Task: estimate the HSE06 on r2SCAN geometries result for an O atom (bonded to 1 In and 2 Ga at 1.81 to 2.09 Å) in amorphous indium-gallium oxide (1:5 In:Ga) (defect-free, melt-quenched sample 4) (remark: such values missed their lab check; a learned potential made the glass).
Answer: C_Q(¹⁷O) 6.65 MHz

Q: What does PBEsol on HSE06 geometries give for the Te_P–O_P complex in 3C-GaP (charge +1, spin 1/2, about C1 symmetry, nucleus: Ga with 4 P at 2.36 Å, 3.87 Å from the atom with the most spin, the higher in isotropic coupling's size of 2 such) (remark: this charge is never the stable one)?
A: The spin density integrated over the atom's Voronoi cell is 0.021 electrons.

Q: What does r2SCAN+rVV10 give for the band of the antisymmetric N-H stretch of weakly hydrogen-bonded NH2 bonded to Si (one mode per cell) at the reacting site after the step N-H* + N-HfCl3* → (N)2HfCl2* + HCl (earlier: HfCl4 binds at N-H and loses Cl as HCl) on β-Si3N4(0001) with 6.0 NH2 and 6.0 NH per nm² (1.5 nm² cell) (remark: the product may have lower forms)?
A: The mean bond distance of the stretching bonds is 1.007 Å, the Cartesian IFC between the bonded atoms in the bond direction is 42.8 eV/Å² and the length of the H···Cl or H···N hydrogen bond is 2.42 Å.

Task: estimate the transition-state theory with Eckart tunneling on ωB97M-V//ωB97X-D3(BJ) result for the oxidative addition reaction RhCl3 + H2O → RhH(OH)Cl3 in the gas phase (remark: this method missed its lab check on rates; a ground state's spin is unsure; needs a change of spin, so may be far slower; may be far slower at low pressure; a path in another spin may be far faster).
Answer: log10 of the per-collision reaction probability at 100 °C for the triplet pathway in the high-pressure limit -25.1, log10 of the per-collision reaction probability at 200 °C for the triplet pathway in the high-pressure limit -20.6, log10 of the per-collision reaction probability at 300 °C for the triplet pathway in the high-pressure limit -17.6 and log10 of the per-collision reaction probability at 400 °C for the triplet pathway in the high-pressure limit -15.4

Task: estimate the HSE06 on r2SCAN geometries result for an O atom (bonded to 2 In and 2 Zn; 3.38 Å from the defect) at interstitial H (charge +1; as a hydroxyl; nearest metals Ga at 2.5 Å, In at 2.7 Å, Zn at 2.7 Å, Zn at 2.7 Å and Zn at 2.9 Å) in non-crystalline In–Ga–Zn oxide with [In]:[Ga]:[Zn] = 1:1:2 (remark: such values missed their lab check; a learned potential made the glass).
Answer: C_Q(¹⁷O) 2.57 MHz

Task: estimate the r2SCAN+rVV10 result for the band of the symmetric C-H stretch of CH3 bonded to Si (3 modes per cell) at the reacting site before the step O-SiMe3* + Si2Cl6 → O-Si(SiCl3)Cl2* + SiMe3Cl (earlier: SiMe3(NMe2) binds at O-H and loses NMe2 as HNMe2; SiCl3 = trichlorosilyl) on alpha-cristobalite SiO2 (101) surface carrying 4.9 × 10¹⁴ single silanols/cm² (simulation cell of 1.6 nm²).
Answer: mean bond distance of the stretching bonds 1.095 Å and Cartesian IFC between the bonded atoms in the bond direction 30.0 eV/Å²

Q: What does RPBE//r2SCAN+rVV10 give for the etch step *WOF + *F → WOF2(g) (the W is an adatom, and takes F from the terrace) on F-covered W(110) (0.9 F atoms per nm² on the terrace) (cell area 1.13 nm²) (remark: not checked against measurements)?
A: The ΔE_rxn before desorption of the products is 0.27 eV.

Task: estimate the r²SCAN result for an O atom (bonded to 1 In and 2 Ga; 3.86 Å from the defect) at an O vacancy with one H 2.8 Å away (charge -1; as H on metal; the missing O was bonded to 2 Ga and 2 Zn; the metals nearest to the vacant site are Ga at 1.5 Å, Ga at 1.6 Å, Zn at 2.5 Å, Zn at 2.8 Å and Ga at 3.6 Å) in low-density a-InGaZnO4 (ρ = 5.24 g/cm³) (remark: not checked against measurements; a learned potential made the glass; metals trap two of the electrons, and in HSE06 such forms are almost never as stable as charge +1; without the cell's charged background, about 0.2 eV higher per unit of positive charge; with the core hole its sign may differ).
Answer: initial-state O 1s binding energy relative to the average for oxygen in the defect-free film -0.02 eV and O 1s binding energy shift in the initial-state approximation, relative to the same atom without the defect -0.20 eV

Task: estimate the TASK on r2SCAN+rVV10 geometries result for 2H-MoS2:Nb (P63/mmc, [Nb] = 5.8×10²⁰ cm⁻³, 3.12% of Mo sites) (periodically doped bulk layered solid, neutral dopants, cell held at the pristine r2SCAN+rVV10 size and shape, no spin-orbit interaction) (remark: not checked against measurements).
Answer: hole Fermi energy E_v − E_F of the undoped host at equal hole density in the rigid-band approximation 0.335 eV and Fermi-level DOS of the undoped crystal in the rigid-band approximation (RBA) at the same hole density p 2.8e+21 per eV per cm³

Q: What does r²SCAN give for Mo migration by the interstitial mechanism in wurtzite GaN (P63mc) (path: the lowest for long-range travel within one plane, charge +2) (remark: a rival form or path lies close; not checked against measurements)?
A: The activation volume for migration (positive when the barrier increases with pressure) is 4.8 Å3.

Q: What does HSE06 ΔSCF on r2SCAN+rVV10 geometries give for an O atom (in C5H7O2; bonded to C, and to In of the surface; one of 2 alike) of reacted acetylacetone (enol) (split into C5H7O2 (on In) and H (on O)) on fluorinated bixbyite In2O3(111), with 3.4 bridging F per nm² (coverage 0.56 per nm²) (remark: not checked against measurements; other products may be lower)?
A: The O 1s binding energy shift relative to O bonded to C in gas-phase acetylacetone is -0.39 eV.

Q: What does DD-PBE0 on HSE06 geometries give for the Sr_Hf–Sr_Hf complex in ferroelectric orthorhombic HfO2 (charge -1, spin 1/2, about C1 symmetry, nucleus: Hf with 7 O at 2.01 to 2.29 Å, 2.09 Å from the atom with the most spin) (remark: the electron may be partly the host's own)?
A: The spin density integrated over the atom's Voronoi cell is -0.010 electrons.

Q: What does rev-vdW-DF2 give for Co(iPr-amd)2 adsorbed on Co/Si-terminated CoSi(100) precovered with 3.8 I per nm² (1.56 nm² cell, iPr-amd: N,N'-diisopropylacetamidinate) (remark: the search may have missed a lower arrangement of the layer)?
A: The net adsorbate charge (Bader partitioning of the electron density) is 0.39 e, the change in surface work function after adsorption is -1.08 eV and the ω_max of the adsorbate (harmonic) is 3085 cm^-1.

Q: What does r²SCAN give for V (Im-3m) (stretched along [100], otherwise unconstrained)?
A: The ρv² of the slowest elastic wave at 5% elongation is 3.7 GPa.

Task: estimate the rev-vdW-DF2 result for the reaction O2* → 2 O* on Rh(211) precovered with 1.7 hfac per nm² (1.78 nm² cell, hfac: hexafluoroacetylacetonate) (remark: the layer has a lower arrangement that the search missed; the search may have missed a lower arrangement of the layer).
Answer: TS bond distance of the cleaving O–O bond 1.71 Å, magnitude of the TS imaginary frequency with the slab atoms held fixed 390 cm^-1, q_Bader(ads) at the TS -0.80 e and ZPE correction to E_a,fwd -0.03 eV

Q: What does r2SCAN+rVV10 give for the reaction Sr(HCOO)* + F* + HCOOH(g) → Sr(HCOO)2* + HF(g) at a top Sr atom (originally bonded to 7 F) on SrF2(111) surface (cell area 1.29 nm²) (remark: not checked against measurements)?
A: The reaction energy of ligand uptake is 0.14 eV.

Q: What does PBEsol (partly with r2SCAN force constants) + T-matrix and Boltzmann transport give for Mn_Ga in β-Ga2O3 (C2/m) (octahedral Ga site, charge state +1, 3 unpaired electrons, no free-carrier scattering, 1×10²⁰ cm⁻³) (remark: the same calculation in r2SCAN missed its lab check on dopants that give free carriers; the defect's scattering is probably a little low; leaves out scattering by the defect's spin or reorientation)?
A: The defect contribution to the mean phonon scattering rate at 1.5 THz is 0.48 ns⁻¹, the defect contribution to the mean phonon scattering rate at 2 THz is 2.2 ns⁻¹, the defect contribution to the mean phonon scattering rate at 3 THz is 8.5 ns⁻¹, the defect contribution to the mean phonon scattering rate at 4 THz is 29 ns⁻¹ and the defect contribution to the mean phonon scattering rate at 6 THz is 43 ns⁻¹.

Task: estimate the RPBE result for O at the Σ5 symmetric tilt grain boundary on the (210) plane with [001] tilt axis in fcc Ag (Γ = 1/0.75 atoms/nm²) (remark: the same calculation in r2SCAN missed its lab check).
Answer: segregation energy at the most stable site, relative to an interstitial site in bulk Ag (negative = favorable segregation) -0.47 eV

Task: estimate the rev-vdW-DF2 result for an ordered monolayer of the carboxylic acid C12H22O2 (R-COOH → RCOO* + H*, R = undec-10-enyl, H* on a surface anion) on pristine (0001) face of the α polymorph of Al2O3 (3.41 molecules/nm², 2 per cell) (remark: this kind of calculation missed its lab check; such changes were mostly too negative).
Answer: Φ_coated − Φ_uncoated (step in E_vac at zero band bending) -0.63 eV

Q: What does r2SCAN+rVV10 give for ZrO2:La (Pca2₁, 6.25% cation-site substitution, 1.56% of O sites vacant for charge balance) (epitaxial constraint: polar phase (111), biaxial strain +2%, orientation of lowest energy for this phase, 1 SQS, Zr30La2O63)?
A: The effective CN of La is 6.6, the mean La bond length is 2.412 Å, the effective CN of Zr is 6.5, the mean Zr bond length is 2.150 Å, the effective CN of O is 3.3 and the mean O bond length is 2.157 Å.

Q: What does r²SCAN give for an O atom (bonded to 4 Zn; 3.35 Å from the defect) at an O vacancy (charge +2; the missing O was bonded to 1 In and 3 Zn; nearest metals Zn at 2.4 Å, Zn at 2.5 Å, Zn at 2.7 Å, Zn at 3.1 Å and In at 3.1 Å) in amorphous indium-zinc oxide (1:5 In:Zn) (remark: such values missed their lab check; a learned potential made the glass; includes a lasting rearrangement of the glass)?
A: The C_Q(¹⁷O) is 2.36 MHz and the quadrupolar asymmetry parameter η_Q is 0.81.

Task: estimate the transition-state theory on RPBE with PBEsol's prefactor result for a palladium adatom on titanium (0001) (remark: the same calculation in r2SCAN+rVV10 missed its lab check on barriers).
Answer: jump rate per path along the easiest diffusion direction at 25 °C 2.4e+09 s⁻¹, jump rate per path along the easiest diffusion direction at 100 °C 9.6e+09 s⁻¹, jump rate per path along the easiest diffusion direction at 250 °C 4.7e+10 s⁻¹ and jump rate per path along the easiest diffusion direction at 400 °C 1.1e+11 s⁻¹

Task: estimate the r2SCAN+rVV10 result for the band of the antisymmetric W-F stretch of F bonded to Mo and W (2 modes per cell) at the reacting site after the step WF5* → WF4* + F* (earlier: WF6 dissociates at its bond to F) on bare Mo(110) (1.1 nm² cell) (remark: not checked against measurements; other bonds also changed, which the equation doesn't show; the product may have lower forms).
Answer: IR intensity per cell from the dynamic dipole normal to the surface 0.6 km/mol

Q: What does DD-r2SCAN give for the V_O–Si_Ge complex in tetragonal GeO2 (lowest-energy structure taken separately for each charge) (remark: not checked against measurements)?
A: The P_min (q = 0), lowest principal value of the elastic dipole tensor P_ij (P > 0 for expansion) is -18.1 eV, the median of the three elastic dipole tensor eigenvalues for the defect with charge 0 (positive when the crystal tends to expand) is -2.0 eV and the largest principal value of the elastic dipole tensor in charge state 0 (positive for lattice expansion) is 4.0 eV.

Task: estimate the HSE result for Te_Se in zinc-blende ZnSe (using elemental reference phases for the atomic chemical potentials) (remark: not checked against measurements).
Answer: ΔH_f (E_F = E_VBM + E_g/2) 0.77 eV, thermodynamically stable charge state at E_F = E_VBM + E_g/2 0.00 e and defect formation energy of the 0 charge state for E_F at the valence band edge 0.77 eV

Task: estimate the r2SCAN ΔSCF on r2SCAN+rVV10 geometries result for a Cl atom (in Cl4Ta; bonded to Ta, and to Cu of the surface; one of 3 alike) of the adsorbed product of the step TaCl5 → TaCl4* + Cl* on clean Cu(111) (surface coverage 1.14 nm⁻²) (remark: its lab check passed, but had no case like this; the product may have lower forms).
Answer: binding energy of the Cl 2p3/2 photoemission line (zero at the Fermi level, calibrated using one measured line) 198.64 eV

Q: What does HSE06 ΔSCF on r2SCAN geometries give for a Ga atom (with a share of the trapped electrons; neighbours O at 1.94, 1.97 and 2.03 Å; nearest metal In at 2.80 Å; 4.64 Å from the defect) at interstitial H (charge -1; as a hydroxyl; nearest metals Zn at 2.4 Å, Zn at 2.5 Å, In at 2.6 Å, Ga at 2.9 Å and Ga at 3.3 Å) in non-crystalline In–Ga–Zn oxide with [In]:[Ga]:[Zn] = 2:3:1 (remark: not checked against measurements; a learned potential made the glass; metals trap two of the electrons, and in HSE06 such forms are almost never as stable as charge +1; includes a lasting rearrangement of the glass; without the cell's charged background, about 0.2 eV higher per unit of positive charge)?
A: The Ga 2p core-level binding energy shift relative to the Ga average in the defect-free film is 0.13 eV.

Task: estimate the rev-vdW-DF2//r2SCAN+rVV10 result for the reaction Zr* + 4 F* + Si(CH3)3(OCH3)(g) → Zr vacancy + ZrF3(OCH3)(g) + SiF(CH3)3(g) at a top Zr atom (originally bonded to 6 F; already out on the surface, 6.4 Å from its lattice site) on fluorinated m-ZrO2(-111), F areal density 18.0 × 10¹⁴ cm⁻² (rebuilt surface structure, A_cell = 1.33 nm²) (remark: r2SCAN+rVV10 missed its lab check on which materials etch; the surface has many rebuilt forms, and lower ones may exist; the surface is metastable, as it has a lower form).
Answer: overall reaction energy per removed atom 1.85 eV

Task: estimate the r²SCAN result for a normal As-As bond with an extra S atom near the Al2O3/In0.5Ga0.5As(001) interface with As termination (1.2 Å inside the In0.5Ga0.5As from interface 1, where its top As-terminated (001) surface meets Al2O3) (remark: one site in one model; shallow levels aren't counted; the passivant doesn't stay bonded at the defect; includes a wider rearrangement of the stack).
Answer: energetically favoured charge state with E_F at the top of the In0.5Ga0.5As valence band 1 e and q(E_F = E_CBM), In0.5Ga0.5As 0.00 e

Q: What does RPBE//rev-vdW-DF2 give for SiHCl3(a) → SiHCl2(a) + Cl(a) on Si-terminated NbSi2(10-12) predosed to a coverage of 5.2 I atoms/nm² (A = 1.53 nm²) (remark: the clean surface's value is doubtful; it binds differently on the clean surface)?
A: The change in transition-state energy from the clean surface, with both energies relative to the gas is 2.03 eV.

Q: What does ωB97M-V/C-PCM//B3LYP-D4 give for the acid hydrolysis of the Si-H bond of SiH(GeH3)2-H (a cluster model of SiGe) with H3O⁺ in aqueous solution (3 extra explicit H2O, [etchant] = 1 M, direct route, no adduct) (remark: this method missed its lab check; the change with temperature is unreliable; probably too high, as the hydronium must stay beside the bond)?
A: The log10 of the reaction rate per bond in 1/s from the Eyring equation at 80 °C with 1 M etchant is -11.0 and the log10 of the reaction rate per bond in 1/s from the Eyring equation at 160 °C with 1 M etchant is -8.3.

Task: estimate the r2SCAN+rVV10 result for the band of the Hf-O stretch of O bonded to Ge and Hf (mixed with the motion of the slab's own bonds; Ge-O stretch of O bonded to Ge and Hf; 2 modes per cell) at the reacting site after the step O-H* + Hf(NEtMe)4 → O-Hf(NEtMe)3* + HNEtMe on Ge(100)-(2×1) with coadsorbed OH and H (one pair per dimer, all OH along one edge of the dimer row) (simulation cell of 1.3 nm²) (remark: the product may have lower forms).
Answer: min. harmonic freq. in the band 307 cm^-1 and harmonic wavenumber of the highest mode in the band 325 cm^-1